a Si vacancy near the interface of SiO2 on Si0.75Ge0.25(001) strained to Si, 3.5 Å into the Si0.75Ge0.25 from interface 1 by HISS (remark: one site in one model; one charge is only metastable; the defect moves or rebonds away from this site; a nearby site is lower; a lower state of another sort isn't counted; includes a wider rearrangement of the stack; the same calculation in HSE06 missed its lab check) => (+2/0) charge transition level above the VBM of Si0.75Ge0.25 -0.07 eV